Calculated properties

hybrid DFT (HSE06) gives Na3Tm2BiSe6 (C2/m, #12) (remark: 4f levels left out) a calculated band gap in the presence of spin-orbit coupling of 2.68 eV and a calculated minimum vertical band gap in the presence of SOC of 2.68 eV. DFT (r2SCAN) gives Ce2CoGa9Ge2 (P4/nmm, #129) a convex hull distance ΔE_hull of 40 meV per atom. GW (G0W0 from r2SCAN) gives RhSbSe (P213, #198) a calculated E_gap of 1.09 eV. r2SCAN with spin–orbit coupling predicts that holes in HfP2 (Pnma) (remark: The undoped crystal's own electrons and holes change the coefficient by 10 μV/K or more up to 10²¹ per cm³ at 300 K, up to 10²¹ at 600 K and up to 10²¹ at 900 K, and the second set's often at heavier doping and lower temperature too. Those values, of which some even have their sign reversed, hang on the overlap, and on giving electrons and holes the same relaxation time. r2SCAN can close a real gap. HSE06 gives these bands no gap) has a thermoelectric power at 900 K and a carrier density of 1e+19 cm⁻³ of -8 uV/K and a thermoelectric power at 900 K and a carrier density of 1e+21 cm⁻³ of 7 uV/K. DFT (r2SCAN) gives the 193Ir Mössbauer spectrum of Sc4IrCu3 (P4/mmm) a ΔEQ(Ir) of -0.16 mm/s, a zz component of the Ir electric-field-gradient tensor in its principal axis system of -1.02 ×10²¹ V/m² and an Ir-site field-gradient asymmetry parameter of 0.00. DFT (r2SCAN) predicts that Y3ScMg6 (P21/m, #11) has a zz component of the Sc electric-field-gradient tensor in its principal axis system of -0.51 ×10²¹ V/m², a Sc-site field-gradient asymmetry parameter of 0.44, a Sc NQCC (absolute value) of 2.70 MHz and a max. NQR freq. (Sc) of 0.566 MHz. r2SCAN with spin–orbit coupling predicts that KNaGdNbO5 (P4/nmm, #129) has a μ_orb of Gd (spins ∥ c) of 0.016 Bohr magnetons and a Gd orbital moment for magnetization along the a axis of 0.017 Bohr magnetons. DFT (r2SCAN) gives Ti2NiPt2CuAl2 (P-4m2, #115) an Al-site field-gradient asymmetry parameter of 0.01. r2SCAN with spin–orbit coupling gives Zr6MnFe5 (Immm, #71) a μ_orb of Mn (spins ∥ c) of -0.004 Bohr magnetons and a Mn orbital moment for magnetization along the a axis of -0.005 Bohr magnetons. r2SCAN with spin–orbit coupling predicts that Ca2Mn2Si2C (I4/mmm, #139) has a μ_orb of Mn (spins ∥ c) of 0.004 Bohr magnetons, a μ_orb of Si (spins ∥ c) of -0.002 Bohr magnetons, a μ_orb of C (spins ∥ c) of -0.004 Bohr magnetons, a Mn orbital moment for magnetization along the a axis of 0.006 Bohr magnetons and a Si orbital moment for magnetization along the a axis of -0.002 Bohr magnetons. r2SCAN+rVV10 and r2SCAN gives PdSiS3 (C2/m, #12) a hole-polaron mass m_pol of 2.2 m₀. DFT (r2SCAN) predicts that potassium beryllium phosphate (Pna21, #33) (at 300 K) has a κL along b in a single 100 nm grain of 1.7 W m⁻¹ K⁻¹ and a lattice thermal conductivity along the c axis within a single 100 nm grain of 2.2 W m⁻¹ K⁻¹.